| formula | symmetry | theory | bulk modulus [GPa] |
|---|---|---|---|
| ordered Sr0.5Ca0.5AgP | P-3m1, #164 | r2SCAN meta-GGA | 65 |
| Cu3Ga7 | Im-3m | r2SCAN meta-GGA | 87 |
| Ba17Sr12 | R3m, #160 | r2SCAN meta-GGA | 9 |
| CaHfTeO6 | P-31c, #163 | r2SCAN meta-GGA | 106 |
| Zr3Ru2Pt | P4/mmm, #123 | r2SCAN meta-GGA | 186 |
| Y2Sc2Si2O | I4/mmm, #139 | r2SCAN meta-GGA | 100 |
| Ba3Al2Si4 | C2/m | r2SCAN meta-GGA | 50 |
| ZrRu4Al3 | P4/mmm, #123 | r2SCAN meta-GGA | 210 |
| CoPdPt3 | C2/m, #12 | r2SCAN meta-GGA | 228 |
| Sr2AuIn3 | Cm, #8 | r2SCAN meta-GGA | 46 |
| Nb2WSe4S2 | R3m, #160 | r2SCAN+rVV10 | 51 |
| Y2Pd3AgGa4 | P-4m2, #115 | r2SCAN meta-GGA | 111 |
| Ni2IrZn3 | P-3m1, #164 | r2SCAN meta-GGA | 189 |
| Sc2S | P4/nmm | r2SCAN meta-GGA | 79 |
| AlCrMoO6 | P42nm, #102 | r2SCAN+U | 229 |
| CaNi4In | F-43m, #216 | r2SCAN meta-GGA | 126 |